interface between In(101) and BaWO4(001); r2SCAN+rVV10; spacing 2.74 Å
cubic SiGe(110)/cubic ScPdSb(110) interface; r2SCAN+rVV10; work of separation 1.89 J/m²; shortest distance across 2.45 Å; interface dipole 0.99 eV
NiAl(110) on Ti-ended Ti2SnC(0001) (211 MAX structure); r2SCAN+rVV10; work of separation 4.04 J/m²; work of adhesion (at most twice the metal's surface energy) 4.00 J/m²; contact angle 0 degrees; spacing 2.30 Å
rhombohedral Al2O3(0001)/hexagonal MoTe2(0001) interface; r2SCAN+rVV10; work of separation 0.47 J/m²; shortest distance across 2.94 Å; interface dipole 0.28 eV
Mo(100)–monolayer MoSSe (S side down) interface; r2SCAN+rVV10 with HSE06 band edges (remark: the sheet didn't stay whole; this method failed a lab check: a barrier's change between two contacts, against spectra); electron barrier 0.724 eV; hole barrier 1.223 eV
cubic FeNi3(100)/wolframite InNbO4(010) interface; r2SCAN+rVV10; shortest distance across 1.94 Å; interface dipole 0.56 eV
PbZr0.25Hf0.75O3/LaSc0.25Lu0.75O3 on BaSnO3(001); a dielectric-dependent hybrid with spin–orbit coupling; hole barrier from the first layer into the second 0.380 eV; calculated first layer's gap 3.365 eV; calculated second layer's gap 6.304 eV
Pm-3n Nb3Ge(110) on P2/c Lu2WO6(001); r2SCAN+rVV10; shortest distance across 2.04 Å; interface dipole -0.34 eV
bcc Cs(110)/orthorhombic ZnGeN2(010) interface; r2SCAN+rVV10; shortest distance across 2.85 Å; interface dipole -2.79 eV
I41/a CaZnF4(001) on R-3c InF3(10-14); r2SCAN+rVV10; work of separation 1.36 J/m²; shortest distance across 2.10 Å; interface dipole -1.79 eV
F-43m CdS(110) on Pnma YCrO3(100); r2SCAN+rVV10 with HSE06 band edges; valence offset (film less substrate) 0.28 eV; conduction offset (film less substrate) -2.04 eV
amorphous ZrO2 covered by largely disordered LuW, with 4.5 O/nm² at the interface; r2SCAN with HSE06 band edges (remark: a learned potential made the glass; doubtful); hole barrier 4.384 eV